First-principles data

Ga-doped wurtzite Al0.67Sc0.33N with Ga on 8.33% of cation sites, (0001) film, εxx = εyy = +1%, single SQS cell (Al28Sc16Ga4N48); DFT-LDA (remark: the same calculation in r2SCAN+rVV10 missed its lab check); in-plane optical dielectric constant (perpendicular to c): 5.48; ε∞ parallel to c: 5.81
Cd-doped wurtzite ZnO with Cd on 25% of cation sites, 0 GPa, Zn36Cd12O48 quasirandom supercell, single configuration; GGA-PBEsol (remark: the same calculation in r2SCAN+rVV10 missed its lab check; the gap is narrow, which makes responses unsure); in-plane optical dielectric constant (perpendicular to c): 6.84; ε∞ parallel to c: 6.57
Sr-Si co-doped wurtzite AlN with 8.33% Sr and 8.33% Si on the cation sites, 0 GPa, Al40Sr4Si4N48 quasirandom supercell, single configuration; GGA-PBEsol (remark: the same calculation in r2SCAN+rVV10 missed its lab check); in-plane optical dielectric constant (perpendicular to c): 4.87; ε∞ parallel to c: 5.05
wurtzite AlN with Be on 12.5% of the cation sites and compensating vacancies on 4.17% of the N sites, stress-free, one quasi-random Al42Be6N46 cell; r2SCAN+rVV10 (remark: this method missed its lab check); in-plane optical dielectric constant (perpendicular to c): 4.19; ε∞ parallel to c: 4.38
wurtzite AlN with Ca on 16.7% of the cation sites and Ti on 16.7% of the cation sites, (0001) film at -1% biaxial strain, one quasi-random Al32Ca8Ti8N48 cell; r2SCAN+rVV10 (remark: this method missed its lab check); in-plane optical dielectric constant (perpendicular to c): 5.16; ε∞ parallel to c: 5.35
Zn-Ge co-doped wurtzite AlN with 4.17% Zn and 4.17% Ge on the cation sites, 0 GPa, Al44Zn2Ge2N48 quasirandom supercell, single configuration; DFT-LDA (remark: the same calculation in r2SCAN+rVV10 missed its lab check); in-plane optical dielectric constant (perpendicular to c): 4.57; ε∞ parallel to c: 4.79
Be-Sn co-doped wurtzite GaN with 4.17% Be and 4.17% Sn on the cation sites, 0 GPa, Ga44Be2Sn2N48 quasirandom supercell, single configuration; HSE06 hybrid DFT (remark: the same calculation in r2SCAN+rVV10 missed its lab check); in-plane optical dielectric constant (perpendicular to c): 5.14; ε∞ parallel to c: 5.29
Gd-doped wurtzite Al0.67Sc0.33N with Gd on 2.08% of cation sites, 0 GPa, Al31Sc16GdN48 quasirandom supercell, single configuration; r2SCAN+rVV10 (remark: this method missed its lab check); in-plane optical dielectric constant (perpendicular to c): 5.06; ε∞ parallel to c: 5.27